First-principles data

YLaO2Se in P2_1/m / DFT-r2SCAN / slope of Eg versus pressure 4.0 meV/GPa / theoretical dE_g/d ln V -0.33 eV / theoretical hydrostatic deformation potential of the lowest direct gap (dE/d ln V) -0.39 eV / modulus of hydrostatic compression 81.4 GPa
Y6Pt2N in P21/c / DFT-r2SCAN / Bader partial charge averaged over Y sites 1.44 e / Bader partial charge averaged over Pt sites -3.09 e / Bader partial charge averaged over N sites -2.04 e
C12H9CoO4 in C2/c / r2SCAN+rVV10 / shortest H–C distance 1.08 Å / shortest H–O distance 1.21 Å / shortest C–O distance 1.23 Å / closest C–C contact distance 1.42 Å / shortest Co–C distance 2.01 Å
copper tin telluride (Cu2SnTe3) in Imm2 / r2SCAN+rVV10 / shortest Cu–Te distance 2.55 Å / shortest Sn–Te distance 2.78 Å